Computed values

| formula | space group | case | theory | result |
|---|---|---|---|---|
| tetragonal Ag2AlBSe4 | I-4 | - | PET-OMAD-S (machine-learned potential) | atomic volume 21.3 Å^3/atom |
| RbKNa2SeS | Imm2 | - | ωB97X | theoretical VBM–CBM gap 7.51 eV |
| tetragonal F5KORb2Zr | I4mm | - | DFT (PBEsol) | formation energy -3.11 eV/atom |
| tetragonal EuGe2Ir2 | I4/mmm | at the lattice parameters of CaIr2Ge2 | MS-PBEl | electronic DOS in a window of about ±0.2 eV centered on the Fermi energy 0.736 states/eV per atom; near-EF spin polarization 59.41 %; largest single-site spin moment (m_max) 6.482 μB |
| Sr2CdO3 | I4/mmm | at 8 GPa | EV93 | theoretical minimum vertical band gap 2.469 eV |
| orthorhombic SSe2TeZn4 | Pmm2 | - | PET-OMAD-S (machine-learned potential) | formation energy -0.62 eV/atom |
| rhombohedral In4SSe3 | R3m | uniaxial strain ε = -0.5% along [11-20] | r²SCAN+D3(BJ)-ATM | E_strained − E_unstrained 0.141 meV/atom; uniaxial stress σ (positive in tension) -0.315 GPa |
| tetragonal Ga5PdSc | P4/mmm | - | HISS | lowest ω_opt(Γ) (< 0 if imaginary) 93.62 1/cm |